Simulation summary

Compound	Space group	Method	Result
GeSeS	P2_1/c, no. 14	r²SCAN	ion-clamped dielectric constant (r²SCAN) 5.71
Sc2Zr5GeSe14	P1	r²SCAN	E_form -1.51 eV per atom